DFT results

Task: estimate the BLYP+D3(BJ) result for CClF$_3$ (Cmc2$_1$) (under 6 GPa pressure) (remark: without LO-TO splitting).
Answer: highest phonon wavenumber at q = 0 (without LO–TO splitting) 1086 cm⁻¹

Task: estimate the GGA-PBEsol result for orthorhombic perovskite MgTiO$_3$.
Answer: lowest ω$_{opt}$(Γ) (< 0 if imaginary) -128.5 cm⁻¹, mean high-frequency relative permittivity 6.214 and directionally averaged long-wavelength refractive index 2.493
Experimentally, MgTiO3 (geikielite (hexagonal), R-3) has a refractive index of 2.19 (mean index).